[DFT-HSE06] AlN, germanium substituting for nitrogen, total magnetic moment 2 μB for q = +1 and 1 μB for q = 0 (remark: the carrier changes its orbital on the way; such barriers missed their lab check, and real ones can be far lower): Marcus barrier for electron capture in charge state +1 = 2.00 eV, Eb (Marcus), hole capture, q = 0 = 0.75 eV
[HSE06-D3(BJ)//r2SCAN+rVV10 with a ωB97M-V cluster correction] Si(100)-(2×1), with one F on each dimer atom, etch step (*O)(*Si)(*SiF)SiF + HF(g) → (*O)(*Si)SiF2 + *SiHF (HF breaking the Si-Si dimer bond; O inserted in one of its back bonds), 1.18 nm² cell (remark: not checked against measurements): pre-reaction adsorption energy (negative = favorable) = -0.32 eV, E_rxn (product minus isolated reactants) = -2.02 eV
[DFT-r2SCAN] amorphous phase of In-Ga-Zn-O with 5:1:6 cation stoichiometry, O atom (bonded to 3 In and 2 Zn; 2.49 Å from the defect) at interstitial H (charge +1; as a hydroxyl; nearest metals Zn at 2.2 Å, Zn at 2.5 Å, In at 2.6 Å, In at 2.7 Å and Ga at 2.9 Å) (remark: such values missed their lab check; a learned potential made the glass): nuclear quadrupole coupling constant C_Q of ¹⁷O = -1.59 MHz, asymmetry parameter η of the electric field gradient tensor = 0.64
[HSE06 ΔSCF on r2SCAN geometries] amorphous phase of In-Ga-Zn-O with 3:1:1 cation stoichiometry, nearest metal to an H on metal at an O vacancy holding two H (charge 0) (remark: not checked against measurements; a learned potential made the glass): Zn 2p core-level shift (CLS) averaged over 4 Zn sites and referenced to the mean Zn binding energy in the defect-free film = 0.14 eV, min. ΔBE(Zn 2p) (4 Zn sites, vs. mean Zn BE of the defect-free film) = -0.21 eV, Zn 2p chemical shift with respect to the average Zn 2p binding energy in the defect-free film, highest of 4 sites where that atom is zinc = 0.51 eV, Zn 2p XPS BE shift variability between sites where the probed atom is Zn (1 SD, n = 4) = 0.32 eV
[LC-ωPBE-D3(BJ)/SMD//B3LYP-D4] aqueous cleavage of the Si-C bond of SiF-CH2 at a corner of the cage Si4(CH2)6, whose other corners bear H (a cluster model of SiC) by acid hydrolysis with H3O⁺, 3 additional explicit water molecules, 1 M etchant, direct pathway without adduct formation (remark: this method missed its lab check; probably too high, as the hydronium must stay beside the bond): ΔG‡ at 25 °C (maximum rise in G from the reactants or any prior minimum) = 188.7 kJ mol⁻¹, log10 of the Eyring rate constant per bond (s⁻¹) at 25 °C and 1 M etchant = -20.3
[optB88-vdW//rev-vdW-DF2] CN adsorbed on Al-terminated γ-TiAl(110), lateral cell area: 1.37 nm² (remark: not checked against measurements; the surface itself rearranges): mean energy of formation per adspecies at a surface density of 4.4 nm⁻², relative to CH₄(g), NH₃(g) and H₂(g) = 1.14 eV, mean energy of formation per adspecies at a surface density of 8.8 nm⁻², relative to CH₄(g), NH₃(g) and H₂(g) = 1.26 eV
[rev-vdW-DF2] Al/Ir-terminated IrAl(110) with one outermost Al atom replaced by Ag (remark: this method missed its lab check on pure metals): substitution energy of Ag for Al relative to bulk Ag and bulk Al = 2.20 eV, E_segr from a like site at 4.4 Å depth to this site (negative if exothermic) = -1.13 eV
[HSE06 on r2SCAN geometries] a-In-Ga-O (cation ratio In:Ga = 3:1), O atom (neighbours In at 2.11 Å (which has 4 O), In at 2.19 Å (6 O), In at 2.27 Å (6 O), In at 2.45 Å (5 O); 2.59 Å from the defect) at an O vacancy (charge +2; the missing O was bonded to 3 In; nearest metals In at 2.3 Å, In at 2.5 Å, In at 2.6 Å, In at 2.6 Å and Ga at 3.5 Å) (remark: such values missed their lab check; a learned potential made the glass): nuclear quadrupole coupling constant C_Q of ¹⁷O = -4.41 MHz, asymmetry parameter η of the electric field gradient tensor = 0.45
[B3LYP-D4/C-PCM] the intermediate in the aqueous cleavage of the Ga-N bond of Ga(OH)2(H2O)-NHGa(OH)2(H2O) (a cluster model of GaN) by H2PO4⁻, 3 further explicit waters, etchant at 1 mol/L, a path on which the metal first binds the new group; at this point: with the bond whole and a new group other than water on the metal: r(Ga–N_leaving) = 1.979 Å
[transition-state theory on RPBE with r2SCAN+rVV10's prefactor] a single S adatom on Cu(111) (remark: the same calculation in r2SCAN+rVV10 missed its lab check on barriers; only a scale, as the barrier is under 3 kT): hop frequency per pathway in the easiest direction at 400 °C = 2.3e+11 s⁻¹
[harmonic transition-state theory on rev-vdW-DF2] bimolecular surface step from Al(CH₃CH(CH₂)CH₃)2* + TaF₅* to Al(CH₃CH(CH₂)CH₃)2F* + TaF₄* on Al₃Ta(110) terminated by Al atoms (remark: this method missed its lab check on barriers): log10 of the forward rate constant in s⁻¹ at 200 °C, per site at unit coverages = 12.3, log10 of the forward rate constant in s⁻¹ at 300 °C, per site at unit coverages = 12.4, log10 of the forward rate constant in s⁻¹ at 400 °C, per site at unit coverages = 12.4, log₁₀(k_−1/s⁻¹), reverse step, per site with θ = 1 for each reacting adsorbate, T = 300 °C = 5.5
[HSE06-D3(BJ)//r2SCAN+rVV10] clean Sc₂O₃(111) surface of the bixbyite phase, reaction Sc* + HCOOH(g) → Sc(HCOO)* + H* (on O) at a top Sc atom (originally bonded to 5 O), A = 1.67 nm² per surface cell (remark: not checked against measurements; a state may be metastable): energy of reaction for ligand uptake = -2.39 eV
[DFT-r2SCAN] monoclinic HfO₂, pair made of aluminum substituting for hafnium and nitrogen substituting for oxygen, charge +2, at a 3-fold site of O, C1 symmetry, local vibrational mode: the only one: kinetic energy distribution (KED) fraction for the N atom in the defect = 0.55, squared amplitude of the normalised mass-weighted eigenvector on one O atom at a distance of 1.43 Å from the defect N = 0.29, squared amplitude of the normalised mass-weighted eigenvector on one O atom at a distance of 1.47 Å from the defect N = 0.13, squared amplitude of the normalised mass-weighted eigenvector on one Al atom at a distance of 1.89 Å from the defect N = 0.02
[DFT-r2SCAN] N vacancy near the Si₃N₄/polar-GaN interfaces, interface 2, GaN (0001̄) (N face)/amorphous Si₃N₄, d = 1.4 Å into the Si₃N₄, site bonded to 3 Si atoms (remark: one site in one model; one charge is only metastable; the same calculation in HSE06 missed its lab check): (+1/0) charge transition level above the VBM of GaN = 2.63 eV
[r2SCAN-D4//ωB97X-D3(BJ)] gas-phase reaction TaI₅ + HCl → TaClI₄ + HI (remark: the same calculation in ωB97M-V missed its lab check on activation energies): enthalpy of activation at 298 K (singlet pathway, from separated reactants) = 4.7 kJ mol⁻¹
[LAK on r2SCAN geometries] amorphous phase of In-Ga-Zn-O with 1:1:4 cation stoichiometry, O atom (bonded to 1 Ga and 3 Zn; to 1 Ga and 2 Zn without the defect; 2.41 Å from the defect) at an O vacancy holding one H (charge -1; as H on metal; the missing O was bonded to 1 Ga and 2 Zn; nearest metals Zn at 1.6 Å, Zn at 1.7 Å, Zn at 2.1 Å, Zn at 2.2 Å and Zn at 3.3 Å) (remark: such values missed their lab check; a learned potential made the glass; it may ionize in a larger cell; metals trap two of the electrons, and in HSE06 such forms are almost never as stable as charge +1; includes a lasting rearrangement of the glass): nuclear quadrupole coupling constant C_Q of ¹⁷O = 1.94 MHz